Simulation summary

Pca2₁ ZrO2 with 6.25% Nb on cation sites and 3.12% N on anion sites, relaxed lattice parameters and positions (zero stress), one Zr30Nb2O62N2 SQS, no configurational averaging
functional: r2SCAN+rVV10
average Bader charge per Nb atom: 2.78 e
average Bader charge per Zr atom: 2.68 e
average Bader charge per O atom: -1.34 e
average Bader charge per N atom: -1.57 e

Nb2N (P-31m)
functional: DFT (r2SCAN)
mean net Bader charge per Nb atom: 0.89 e
mean net Bader charge per N atom: -1.78 e

P21/c monoclinic phase of ZrO2 with Ca dopants on 3.12% of cation sites and Nb co-dopants on 6.25%, relaxed lattice parameters and positions (zero stress), one Zr29Nb2CaO64 SQS, no configurational averaging
functional: r2SCAN+rVV10
average Bader charge per Nb atom: 2.88 e
average Bader charge per Zr atom: 2.68 e
average Bader charge per Ca atom: 1.58 e
average Bader charge per O atom: -1.33 e